Simulation summary

When V3W2O12 (space group Pbcn) is calculated with r2SCAN+U, the density is 4.36 g/cm³, the energy above competing phases is 85 meV/atom and the states at Fermi level is 0.15 per eV per atom.

We ran HSE06 on tetragonal PbTl2SiTe4 (space group I-42m, #121) and found that its computed band gap is 1.05 eV.

When the (110) surface of Sr2SnBi2 (space group Immm) is calculated with r²SCAN, the surface energy is 0.45 J/m².

When tetragonal Pd5HfSi (space group P4/mmm, #123) is calculated with r²SCAN, the shear modulus is 71 GPa and the Young's modulus is 189 GPa.

We ran DD-RSH-CAM with spin-orbit coupling on monoclinic Cd2HgO3 (space group C2/m, #12) and found that its computed excess of the least direct gap over the band gap by DD-RSH-CAM is 0.14 eV.

We ran HSE06 with spin-orbit coupling where it matters, averaged at 300 K, over all directions on monoclinic CdCu2GeTe2Se2 (space group C2, #5) and found that its mean hole mass in HSE06 is 0.46 mₑ.

We ran r²SCAN on Mn5Fe (space group Cmmm) and found that its shear modulus is 52 GPa and its Young's modulus is 132 GPa.

When monoclinic GdSbI6 (space group C2, #5) is calculated with r2SCAN+rVV10, the formation energy is -0.98 eV per atom.

We ran r2SCAN+rVV10 on the (100) surface of BiO(NO3) (space group Aem2) and found that its surface energy is 0.17 J/m².

We ran r2SCAN+rVV10 on orthorhombic ZnY2BaO5 (space group Pnma, #62) and found that its bulk modulus is 142 GPa.

When Sn2Sb2Te4S (space group P-3m1) is calculated with r2SCAN+rVV10, the bulk modulus is 36 GPa.

We ran r²SCAN on monoclinic Nb15C8Sb (space group Cm, #8) and found that its formation energy is -0.45 eV per atom.

When monoclinic Rh2FeSe4 (space group C2/m, #12) is calculated with r2SCAN+rVV10, the volume is 18.7 Å³ per atom.

When monoclinic NbLi2OF5 (space group Cm, #8) is calculated with HSE06, the computed least direct gap is 6.12 eV.

When tetragonal Nb3Sb (space group I-42m, #121) is calculated with r²SCAN, the density is 8.64 g/cm³, the energy above competing phases is 204 meV/atom, the cohesive energy is 5.62 eV/atom and the states at Fermi level is 0.54 per eV per atom. Experimentally, Nb3Sb (β-W, Pm-3n) has a density of 9.126 g/cm³.

When triclinic Cr2Rb2O7 (space group P-1, #2) is calculated with HSE06, the computed least direct gap is 4.23 eV.

When tetragonal Sn8Zn4Cd3CoSb16 (space group I-4, #82) is calculated with r2SCAN+rVV10, the formation energy is -0.03 eV per atom.

When Bi2GeSe4 (space group R3m) is calculated with HSE06, the computed least direct gap is 0.43 eV and the computed band gap with spin-orbit coupling is 0.00 eV.

When monoclinic ZrCu2Sr2S5 (space group C2/m, #12) is calculated with r²SCAN, the volume is 20.7 Å³ per atom.

When ZrCuSiAs-type MnLaAsO (carriers: holes) is calculated with HSE06 with spin-orbit coupling where it matters, averaged at 300 K, over all directions (remark: without spin-orbit coupling), the mean hole mass in HSE06 is 0.65 mₑ.

When the (001) surface of La3O3Se (space group C2/m) is calculated with r²SCAN, the work function is 2.65 eV.

We ran PBEsol on orthorhombic Hf4BN2 (space group Cmcm, #63) and found that its formation energy is -1.32 eV per atom.

When Sr8LuHf7N16 (space group C2/m) is calculated with r2SCANh, the volume is 14.4 Å³ per atom.

We ran HSE06 on MgAlCrS4 (space group Imma) and found that its computed band gap is 2.81 eV.